zinc-blende GaAs in F-43m, interstitial F, charge -1, no free-carrier scattering, 1e20 defects/cm³ / HSE06 (partly with r2SCAN force constants) + T-matrix and Boltzmann transport (remark: the same calculation in r2SCAN missed its lab check on dopants that give free carriers; the defect's scattering is probably a little low) / lattice thermal conductivity at 300 K (with only the defect's force-constant change, as if it had no mass) 26.0 W/(m K)
alpha-Al2O3 in R-3c, H on O's site, charge -1, H relaxed off the site, like an interstitial beside a vacancy, no free-carrier scattering, averaged over directions / PBEsol (partly with r2SCAN force constants) + T-matrix and Boltzmann transport (remark: the same calculation in r2SCAN missed its lab check on dopants that give free carriers; the defect's scattering is probably a little low) / lattice thermal conductivity at 300 K (1e17 defects/cm³) 36.4 W/(m K) / lattice thermal conductivity at 300 K (1e18 defects/cm³) 36.3 W/(m K) / lattice thermal conductivity at 300 K (1e19 defects/cm³) 35.1 W/(m K) / lattice thermal conductivity at 300 K (1e20 defects/cm³) 28.0 W/(m K) / lattice thermal conductivity at 300 K (1e21 defects/cm³) 14.1 W/(m K)
IGZO (ZnInGaO4) in R3m, #160, point defect As_Zn, orientationally averaged, ordered configuration, 1×10²⁰ cm⁻³ defects in the +3 charge state, without scattering by free carriers / r2SCAN + T-matrix and Boltzmann transport (remark: this method missed its lab check on dopants that give free carriers; the defect's scattering is probably a little low; the real, disordered material conducts heat much less well) / lattice thermal conductivity at 300 K (with only the defect's force-constant change) 16.8 W/(m K)
3C-SiC in F-43m, Pt on C's site, charge +2, no free-carrier scattering, 1e20 defects/cm³ / PBEsol (partly with r2SCAN force constants) + T-matrix and Boltzmann transport (remark: the same calculation in r2SCAN missed its lab check on dopants that give free carriers; from a small supercell, whose images affect the defect strongly) / lattice thermal conductivity at 300 K (with only the defect's mass change) 153 W/(m K)
zinc telluride (ZnTe), point defect Cd_Zn, with 1 × 10²⁰ cm⁻³ of charge-neutral defects / HSE06 (partly with r2SCAN force constants) + T-matrix and Boltzmann transport (remark: the same calculation in r2SCAN missed its lab check; a lower structure may have been missed; this charge state may not be the stable one) / lattice thermal conductivity at 300 K (with only the defect's mass change) 16.6 W/(m K) / lattice thermal conductivity at 300 K (with only the defect's force-constant change) 16.7 W/(m K)
bixbyite indium sesquioxide in Ia-3, #206, point defect Al_i, q = +3, n_def = 1 × 10²⁰ cm⁻³, no scattering by free carriers / HSE06 (partly with r2SCAN force constants) + T-matrix and Boltzmann transport (remark: the same calculation in r2SCAN missed its lab check on dopants that give free carriers; the defect's scattering is probably a little low) / lattice thermal conductivity at 300 K (with only the defect's force-constant change, as if it had no mass) 8.50 W/(m K)
gallium mononitride (GaN), point defect Ru_Ga, q = +1, without phonon-carrier scattering, orientational average / r2SCAN + T-matrix and Boltzmann transport (remark: this method missed its lab check on dopants that give free carriers; the defect's scattering is probably a little low) / lattice thermal conductivity at 300 K (1e17 defects/cm³) 240 W/(m K) / lattice thermal conductivity at 300 K (1e18 defects/cm³) 238 W/(m K) / lattice thermal conductivity at 300 K (1e19 defects/cm³) 217 W/(m K) / lattice thermal conductivity at 300 K (1e20 defects/cm³) 141 W/(m K) / lattice thermal conductivity at 300 K (1e21 defects/cm³) 62.0 W/(m K)
AlSb in F-43m, B on Al's site, neutral / HSE06 (partly with r2SCAN force constants) + T-matrix and Boltzmann transport (remark: the same calculation in r2SCAN missed its lab check) / lattice thermal conductivity at 300 K (1e17 defects/cm³) 68.5 W/(m K) / lattice thermal conductivity at 300 K (1e18 defects/cm³) 67.3 W/(m K) / lattice thermal conductivity at 300 K (1e19 defects/cm³) 59.2 W/(m K) / lattice thermal conductivity at 300 K (1e20 defects/cm³) 36.7 W/(m K) / lattice thermal conductivity at 300 K (1e21 defects/cm³) 16.4 W/(m K)
wurtzite ZnO in P63mc, Hf on Zn's site, charge +2, no free-carrier scattering, 1e20 defects/cm³ / HSE06 (partly with r2SCAN force constants) + T-matrix and Boltzmann transport (remark: the same calculation in r2SCAN missed its lab check on dopants that give free carriers; the defect's scattering is probably a little low; the change in the bonds probably reaches beyond the atoms calculated) / lattice thermal conductivity at 300 K (perpendicular to c) 28.5 W/(m K) / lattice thermal conductivity at 300 K (along c) 26.7 W/(m K)
c-boron monophosphide, point defect O_P, 1×10²⁰ cm⁻³ defects in the -1 charge state, O displaced from the lattice site on relaxation, without phonon–carrier scattering / r2SCAN + T-matrix and Boltzmann transport (remark: this method missed its lab check on dopants that give free carriers) / lattice thermal conductivity at 300 K (with only the defect's mass change) 390 W/(m K) / lattice thermal conductivity at 300 K (with only the defect's force-constant change) 147 W/(m K)
aluminium nitride (AlN), point defect In_Al, isotropic average, with 1e20 neutral defects per cm³ / HSE06 (partly with r2SCAN force constants) + T-matrix and Boltzmann transport (remark: the same calculation in r2SCAN missed its lab check) / lattice thermal conductivity at 300 K (with only the defect's mass change) 143 W/(m K) / lattice thermal conductivity at 300 K (with only the defect's force-constant change) 257 W/(m K)
bromellite (beryllium monoxide), point defect Li_i, defects of charge +1 at 1×10²⁰ cm⁻³, no scattering by free electrons or holes, mean over crystal directions / r2SCAN + T-matrix and Boltzmann transport (remark: this method missed its lab check on dopants that give free carriers; the defect's scattering is probably a little low) / lattice thermal conductivity at 300 K (free paths limited by boundaries to 20 nm) 46.6 W/(m K) / lattice thermal conductivity at 300 K (free paths limited by boundaries to 100 nm) 109 W/(m K) / lattice thermal conductivity at 300 K (free paths limited by boundaries to 1000 nm) 187 W/(m K)
cubic diamond (carbon), point defect Fe_i, q = -2, n_def = 1 × 10²⁰ cm⁻³, no scattering by free carriers / PBEsol (partly with r2SCAN force constants) + T-matrix and Boltzmann transport (remark: the same calculation in r2SCAN missed its lab check on dopants that give free carriers; from a small supercell, whose images affect the defect strongly) / lattice thermal conductivity at 300 K (with only the defect's force-constant change, as if it had no mass) 593 W/(m K)
indium monophosphide (InP), point defect Mo_In, charge state +1, 2 unpaired electrons, free-carrier scattering neglected / HSE06 (partly with r2SCAN force constants) + T-matrix and Boltzmann transport (remark: the same calculation in r2SCAN missed its lab check on dopants that give free carriers; the defect's scattering is probably a little low; leaves out scattering by the defect's spin or reorientation) / lattice thermal conductivity at 300 K (1e17 defects/cm³) 71.6 W/(m K) / lattice thermal conductivity at 300 K (1e18 defects/cm³) 70.9 W/(m K) / lattice thermal conductivity at 300 K (1e19 defects/cm³) 64.6 W/(m K) / lattice thermal conductivity at 300 K (1e20 defects/cm³) 40.3 W/(m K) / lattice thermal conductivity at 300 K (1e21 defects/cm³) 17.8 W/(m K)
rutile germanium oxide in P42/mnm, #136, point defect F_O, q = +1, n_def = 1 × 10²⁰ cm⁻³, no scattering by free carriers / r2SCAN + T-matrix and Boltzmann transport (remark: this method missed its lab check on dopants that give free carriers; the defect's scattering is probably a little low) / lattice thermal conductivity at 300 K (perpendicular to c) 40.9 W/(m K) / lattice thermal conductivity at 300 K (along c) 64.5 W/(m K)
zinc-blende ZnSe in F-43m, B on Zn's site, charge +1, no free-carrier scattering, 1e20 defects/cm³ / r2SCAN + T-matrix and Boltzmann transport (remark: this method missed its lab check on dopants that give free carriers; the defect's scattering is probably a little low) / lattice thermal conductivity at 300 K (with only the defect's force-constant change) 14.8 W/(m K)
zincblende Ge0.5Si0.5, point defect P_i, ordered structure, +1 charge state, electron-phonon scattering neglected / PBEsol (partly with r2SCAN force constants) + T-matrix and Boltzmann transport (remark: the same calculation in r2SCAN missed its lab check on dopants that give free carriers; from a small supercell, whose images affect the defect strongly; the real, disordered material conducts heat much less well; the force constants are rough) / lattice thermal conductivity at 300 K (1e17 defects/cm³) 108 W/(m K) / lattice thermal conductivity at 300 K (1e18 defects/cm³) 104 W/(m K) / lattice thermal conductivity at 300 K (1e19 defects/cm³) 85.2 W/(m K) / lattice thermal conductivity at 300 K (1e20 defects/cm³) 49.0 W/(m K) / lattice thermal conductivity at 300 K (1e21 defects/cm³) 23.7 W/(m K)
elemental silicon (Si), point defect Te_Si, charge state +1, 1 unpaired electron, free-carrier scattering neglected / r2SCAN + T-matrix and Boltzmann transport (remark: this method missed its lab check on dopants that give free carriers; leaves out scattering by the defect's spin or reorientation; sensitive to a small gap between the defect's levels) / lattice thermal conductivity at 300 K (1e17 defects/cm³) 164 W/(m K) / lattice thermal conductivity at 300 K (1e18 defects/cm³) 155 W/(m K) / lattice thermal conductivity at 300 K (1e19 defects/cm³) 123 W/(m K) / lattice thermal conductivity at 300 K (1e20 defects/cm³) 60.9 W/(m K)
rutile SnO2 in P42/mnm, V on Sn's site, charge +1, no free-carrier scattering, 1e20 defects/cm³, averaged over directions / HSE06 (partly with r2SCAN force constants) + T-matrix and Boltzmann transport (remark: the same calculation in r2SCAN missed its lab check on dopants that give free carriers; the defect's scattering is probably a little low; the change in the bonds probably reaches beyond the atoms calculated; rough, as an atom is too loosely held to be harmonic) / lattice thermal conductivity at 300 K (free paths limited by boundaries to 20 nm) 10.4 W/(m K) / lattice thermal conductivity at 300 K (free paths limited by boundaries to 100 nm) 18.6 W/(m K) / lattice thermal conductivity at 300 K (free paths limited by boundaries to 1000 nm) 28.7 W/(m K)
monoclinic HfO2 in P21/c, Ca on Hf's site, charge -2, no free-carrier scattering, 1e20 defects/cm³, axes a < b < c / r2SCAN + T-matrix and Boltzmann transport (remark: this method missed its lab check on dopants that give free carriers; the defect's scattering is probably a little low; the host's anharmonic force constants fit less well than usual) / lattice thermal conductivity at 300 K (along a) 11.7 W/(m K) / lattice thermal conductivity at 300 K (along b) 13.0 W/(m K) / lattice thermal conductivity at 300 K (perpendicular to a and b) 9.89 W/(m K)
zincblende aluminum monophosphide in F-43m, #216, point defect Co_Al, defect density 1e20 cm-3, -1 charge state, 3 unpaired spins, electron-phonon scattering not included / r2SCAN + T-matrix and Boltzmann transport (remark: this method missed its lab check on dopants that give free carriers; leaves out scattering by the defect's spin or reorientation) / lattice thermal conductivity at 300 K (with only the defect's mass change) 72.6 W/(m K)
alpha-Ga2O3 in R-3c, Sn on Ga's site, charge +1, no free-carrier scattering, 1e20 defects/cm³, averaged over directions / r2SCAN + T-matrix and Boltzmann transport (remark: this method missed its lab check on dopants that give free carriers; the defect's scattering is probably a little low) / lattice thermal conductivity at 300 K (with only the defect's force-constant change) 16.0 W/(m K)
indium monoarsenide (InAs), point defect Te_As, q = +1, without phonon-carrier scattering / PBEsol (partly with r2SCAN force constants) + T-matrix and Boltzmann transport (remark: the same calculation in r2SCAN missed its lab check on dopants that give free carriers; the defect's scattering is probably a little low; the host's gap nearly or wholly closes in this functional) / lattice thermal conductivity at 300 K (1e17 defects/cm³) 20.8 W/(m K) / lattice thermal conductivity at 300 K (1e18 defects/cm³) 20.7 W/(m K) / lattice thermal conductivity at 300 K (1e19 defects/cm³) 19.8 W/(m K) / lattice thermal conductivity at 300 K (1e20 defects/cm³) 15.4 W/(m K) / lattice thermal conductivity at 300 K (1e21 defects/cm³) 8.32 W/(m K)
β-trisilicon tetranitride in P63/m, #176, point defect B_i, q = +1, n_def = 1 × 10²⁰ cm⁻³, no scattering by free carriers / HSE06 (partly with r2SCAN force constants) + T-matrix and Boltzmann transport (remark: the same calculation in r2SCAN missed its lab check on dopants that give free carriers; the defect's scattering is probably a little low; this method makes the pure crystal's conductivity far too high) / lattice thermal conductivity at 300 K (perpendicular to c) 80.7 W/(m K) / lattice thermal conductivity at 300 K (along c) 166 W/(m K)
c-boron nitride, point defect Sb_B, q = +2, without phonon-carrier scattering / HSE06 (partly with r2SCAN force constants) + T-matrix and Boltzmann transport (remark: the same calculation in r2SCAN missed its lab check on dopants that give free carriers; the defect's scattering is probably a little low; from a small supercell, whose images affect the defect strongly) / lattice thermal conductivity at 300 K (1e17 defects/cm³) 897 W/(m K) / lattice thermal conductivity at 300 K (1e18 defects/cm³) 853 W/(m K) / lattice thermal conductivity at 300 K (1e19 defects/cm³) 682 W/(m K) / lattice thermal conductivity at 300 K (1e20 defects/cm³) 318 W/(m K) / lattice thermal conductivity at 300 K (1e21 defects/cm³) 81.1 W/(m K)
cubic BAs in F-43m, interstitial P, charge -1, no free-carrier scattering, 1e20 defects/cm³ / r2SCAN + T-matrix and Boltzmann transport (remark: this method missed its lab check on dopants that give free carriers) / lattice thermal conductivity at 300 K (with only the defect's force-constant change, as if it had no mass) 133 W/(m K)
gallium monophosphide (GaP), point defect W_Ga, charge state +1, 2 unpaired electrons, free-carrier scattering neglected / r2SCAN + T-matrix and Boltzmann transport (remark: this method missed its lab check on dopants that give free carriers; the defect's scattering is probably a little low; leaves out scattering by the defect's spin or reorientation) / lattice thermal conductivity at 300 K (1e17 defects/cm³) 103 W/(m K) / lattice thermal conductivity at 300 K (1e18 defects/cm³) 98.5 W/(m K) / lattice thermal conductivity at 300 K (1e19 defects/cm³) 74.1 W/(m K) / lattice thermal conductivity at 300 K (1e20 defects/cm³) 36.5 W/(m K) / lattice thermal conductivity at 300 K (1e21 defects/cm³) 14.4 W/(m K)
germanium (Ge), point defect Se_Ge, 1 × 10²⁰ cm⁻³ defects in the +1 charge state, 1 unpaired electron each, excluding scattering by free carriers / PBEsol (partly with r2SCAN force constants) + T-matrix and Boltzmann transport (remark: the same calculation in r2SCAN missed its lab check on dopants that give free carriers; leaves out scattering by the defect's spin or reorientation; from a small supercell, whose images affect the defect strongly; the host's gap nearly or wholly closes in this functional; sensitive to a small gap between the defect's levels) / lattice thermal conductivity at 300 K (with only the defect's mass change) 49.8 W/(m K) / lattice thermal conductivity at 300 K (with only the defect's force-constant change) 35.2 W/(m K)